Calculated properties

When one HCl molecule in amorphous TiSi2O6 network is calculated with transition-state theory on rev-vdW-DF2 on r2SCAN+rVV10 geometries (remark: not checked against measurements; a learned potential made the glass; may hold only below about 10^5 Pa; for the intact gas, which may also react with the glass; uncertain by an order of magnitude or more; a real film may be far more permeable; in some cells counted from a lower form of the glass), the 5-cell median of log₁₀ permeability at 25 °C in the dilute limit, with permeability in mol·m/(m²·s·Pa) is -40.8.
We ran r2SCAN+rVV10 on the reaction Sb(CH3)3(g) → Sb(CH3)2* + CH3* (dissociative adsorption; Sb(CH3)2 goes to the As atom and CH3 to the Ga atom) at two top atoms that face each other across a trough (bare Ga and bare As) on clean GaAs (110) facet (1.35 nm² surface cell) (remark: not checked against measurements) and found that its energy of adsorption before reaction, with negative values for bound states is -1.14 eV and its ΔE_rxn from the separated reactants to the product is -0.74 eV.
We ran r2SCAN molecular dynamics on the recoil ejection of Cl from the surface of hydroxylated monoclinic HfO2(001), with 7.6 bridging OH per nm², then modified (added HCl: 0.9 per nm²) (outermost Cl coordinated to 1 Hf of the surface, one run after a 6.365 eV kick straight out along the normal, lateral cell area 1.06 nm², 0 K) and found that its E⊥(Cl) at t = 8.8 fs is 5.89 eV, its E⊥(Cl) at t = 17.8 fs is 5.13 eV, its E⊥(Cl) at t = 28.3 fs is 4.39 eV, its E⊥(Cl) at t = 38.8 fs is 3.84 eV and its E⊥(Cl) at t = 50.8 fs is 3.37 eV.
When a Zn atom (bonded to 4 O; 3.78 Å from the defect) at an O vacancy holding two H (charge +2; as one H on metal and a hydroxyl; the missing O was bonded to 3 In; nearest metals In at 2.1 Å, In at 2.1 Å, In at 2.2 Å, In at 3.0 Å and In at 3.5 Å) in amorphous oxide with a metal composition of In:Ga:Zn = 4:1:1 is calculated with HSE06 on r2SCAN geometries (remark: such values missed their lab check; a learned potential made the glass; the structure isn't a minimum in HSE06), the ⁶⁷Zn quadrupolar coupling constant C_Q is 22.4 MHz.
When CF2 on AlN(0001) with the top Al atoms 75% OH- and 25% H2O-covered (associative (non-dissociative) adsorption at 1.00 nm⁻²) is calculated with rev-vdW-DF2//r2SCAN+rVV10 (remark: not checked against measurements; the slab has an unscreened polarization field; the surface is metastable, as it has a lower form; at best metastable, as a reacted form is lower in r2SCAN+rVV10), the binding energy to the surface (negative if bound) is -0.37 eV.
We ran r2SCAN+rVV10 on r2SCAN geometries on (0001) cleavage through a layer of substitutional Co on Ru sites in Ru (elemental ruthenium) (#194) (7.9 Co atoms/nm² (1 per 2 primitive surface cells), charge-neutral supercell, cleaved between atomic layers 2.13 Å apart) (remark: not checked against measurements) and found that its ideal work of separation to form two relaxed surfaces is 6.04 J/m².
When the band of the symmetric Si-O stretch of O bonded to two Si (mixed with the symmetric Si-C stretch of CH3 bonded to Si; motion of the slab's own bonds; one mode per cell) at the reacting site after the step O-H* + SiMe2(NMe2)2 → O-SiMe2(NMe2)* + HNMe2 on (101) surface of α-cristobalite SiO2 with 4.9 Q³ silanols/nm² (cell area 1.6 nm²) is calculated with GGA-PBEsol (remark: not checked against measurements; the product may have lower forms; less sure, as it couples to atoms that were held; rough, from few k-points), the integrated IR absorption intensity per cell, summed over both in-plane polarisations is 49 km/mol.
When Pd_Ga in β-gallium sesquioxide (charge +1, on the Ga site with 6 O at 1.94 to 2.07 Å, atom: O with 2 Ga at 1.86 to 1.97 Å and 1 Pd at 1.99 Å, 2.0 Å from the defect) is calculated with PBEsol ΔSCF on r2SCAN geometries (remark: such values missed their lab check), the O 1s binding energy shift with respect to the corresponding site in the pristine bulk is 0.59 eV and the O 1s core-level shift with respect to the site-averaged pristine bulk value is 0.37 eV.
When a Si dangling bond (backed by one Ge, one O and one Si) with Sb in place of the Si near the interface of SiO2 on Si0.5Ge0.5(001) strained to Si (0.7 Å into the Si0.5Ge0.5 from interface 2) is calculated with HSE (remark: one site in one model; shallow levels aren't counted), the stable charge state across the Si0.5Ge0.5 band gap is 0.00 e.
We ran HSE06 ΔSCF on r2SCAN geometries on an O atom (neighbours Ga at 1.83 Å (which has 4 O), Ga at 1.86 Å (4 O), Zn at 1.99 Å (4 O)) in amorphous oxide with a metal composition of In:Ga:Zn = 1:3:2 (defect-free, melt-quenched sample 8) (remark: not checked against measurements; a learned potential made the glass) and found that its O 1s core-level binding energy shift relative to the O average in the defect-free film is 0.20 eV.
When gaseous TeMe (name: methyltellurium) is calculated with binary-encounter-Bethe (BEB) theory on G0W0 levels//ωB97X-D3(BJ) (remark: not checked against measurements), the E(σ_max) for electron-impact ionization is 55 eV.
When C_O in alpha-aluminum(III) oxide (#167) (charge state -2) is calculated with PBEsol (partly with r2SCAN force constants) + T-matrix (remark: not checked against measurements; the defect's scattering is probably a little low; a charged defect's resonance can depend on the cell's size; the change in the bonds probably reaches beyond the atoms calculated), the frequency of the lowest phonon-scattering resonance, sharp or broad, determined from scattering phase shifts is 7.0 THz.
When H transfer from adsorbed CH3CH2CHC to the Si/Ti-terminated C54-TiSi2(131) surface (unit cell with a < b < c) to give CH3CHCHC* and H* is calculated with RPBE//rev-vdW-DF2 (remark: not checked against measurements), the ΔEr (each adsorbed species calculated separately) is 0.25 eV.
We ran HSE on vanadium substituting for Y in C-type yttrium sesquioxide (most favourable atomic arrangement for each defect charge) (remark: the supercell may bias an open shell's anisotropy; not checked against measurements) and found that its lowest eigenvalue of the elastic dipole tensor in charge state 0 (positive for lattice expansion) is -12.3 eV, its middle principal value of the elastic dipole tensor Pij at q = 0 (positive = expands the crystal) is -12.3 eV and its elastic dipole tensor, max. principal value (q = 0, > 0 for expansion) is -9.3 eV.
When a TiO2/ZrO2 superlattice (rutile phase, (101) stacking) (1 and 3 cation planes in turn, stress-free, space group Pc, the ideal rutile cell's axes, single domain at 0 K and fixed strain) is calculated with DFT-LDA (remark: the same calculation in r2SCAN+rVV10 missed its lab check; the cell is polar, so this may be a frozen ferroelectric's response; undoped rutile TiO2 comes out much too soft), the minimum principal static relative permittivity is 37.1, the intermediate principal value of the static permittivity tensor is 41.4 and the largest principal static dielectric constant is 46.1.
When an O atom (bonded to 2 In and 1 Ga; 3.91 Å from the defect) at interstitial H (charge -1; as H on metal; nearest metals Zn at 1.8 Å, In at 1.9 Å, Ga at 2.9 Å, Zn at 2.9 Å and In at 3.1 Å) in amorphous In-Ga-Zn oxide (In:Ga:Zn = 1:4:1) is calculated with r²SCAN (remark: not checked against measurements; a learned potential made the glass; usually not the lowest form at this charge; without the cell's charged background, about 0.2 eV higher per unit of positive charge; with the core hole its sign may differ), the initial-state contribution to the O 1s binding energy shift from the average over O atoms in the defect-free film is -0.12 eV and the change in the atom's initial-state O 1s binding energy on introducing the defect is -0.03 eV.